DFT results

[transition-state theory on optB88-vdW//r²SCAN+rVV10 (no better than guessing on published processes)] bare cubic TaN(100), distorted versus amorphous SiO2 with 4.1 OH per nm², initial uptake of bis(ethylbenzene)molybdenum with no inhibitor, precursor at 10 Pa (remark: r2SCAN+rVV10 missed its lab check on sticking probabilities; first steps on ideal surfaces, not a film's selectivity; one patch of a glass that a learned potential made; the limits are for a further step that takes 1 s or no time; the slab has a lower form; this approach missed its lab check on selectivity; uptake on SiO2 is rough; uptake on TaN(100) may be too high): lower limit of log10 of the uptake rate on TaN(100) over that on SiO2 at 150 °C = 0.0, lower limit of log10 of the uptake rate on TaN(100) over that on SiO2 at 250 °C = 2.0, lower limit of log10 of the uptake rate on TaN(100) over that on SiO2 at 350 °C = 2.6, upper bound on log10(r_TaN(100)/r_SiO2) at 150 °C = 3.2, upper bound on log10(r_TaN(100)/r_SiO2) at 250 °C = 6.3, upper bound on log10(r_TaN(100)/r_SiO2) at 350 °C = 8.4